DFT results

Q: What does PBEsol give for the band of the umbrella of CH3 bonded to N (6 modes per cell) at the reacting site before the step O-Mo(NMe2)3* → O-MoH(NMe2)2* + MeN=CH2 (earlier: Mo(NMe2)4 binds at O-H and loses NMe2 as HNMe2) on α-cristobalite SiO2(101) surface with 4.9 single silanol groups per nm² (lateral cell size 1.6 nm²) (remark: such values missed their lab check in r2SCAN+rVV10)?
A: The ω_harm (intensity-weighted mean) is 1361 cm⁻¹.